Task: estimate the r2SCAN+rVV10 result for phosphorus incorporated on the lead sublattice in galena (PbS).
Answer: phosphorus Bader net charge at a total defect charge of +1 0.87 e